First-principles data

DFT (PBEsol) run on orthorhombic Au2Ag3 in Immm finished: atomic volume = 16.9 Å^3/atom
r2SCAN meta-GGA run on RuAl3Co2 in P3m1 finished: atomic volume = 13.6 Å^3/atom
mBEEF run on cubic TiCo4Pt in F-43m (remark: doubtful) finished: net magnetic moment μ = 0.99 μB per atom
CHGNet 0.3.0 (machine-learned potential) run on ilmenite ZnSnO3, -2% uniaxial strain along [0001] finished: atomic volume = 11.8 Å^3/atom
MEAM (force field) run on orthorhombic Co2Pt in Cmcm, -3.6% uniaxial strain along [100] finished: energy difference ΔE with respect to the unstrained lattice = 11.15 meV/atom, uniaxial normal stress (compression negative) = -8.114 GPa
DFT (PBEsol) run on BaFeSeO6 in C2, spins up-down-up-down finished: net magnetic moment μ = 0.00 μB per atom
vdW-DF2 run on Nb2Zr2Se7Te in Pm (remark: doubtful: it includes the strain energy of another functional's geometry) finished: heat of formation = -0.92 eV/atom
v2-sregTM run on SmFe2C2 in I4/mmm, +3% biaxial strain in the (100) plane finished: electronic density of states near the Fermi level (within about 0.2 eV) = 1.153 states/eV per atom, spin polarisation in the vicinity of the Fermi level = 57.65 %, maximum site-projected spin moment = 5.361 μB